At the LAK level, SbB3P3As [Cm] (on the lattice of AlB3P3As) shows an electronic DOS in a window of about ±0.2 eV centered on the Fermi energy of 0.142 states/eV per atom.